| Crystal | Symmetry | System | Theory | Calculated bandgap energy [eV] |
|---|---|---|---|---|
| RuPbTeO6 | P312, #149 | at 2.5 GPa | LAK | 0.45 |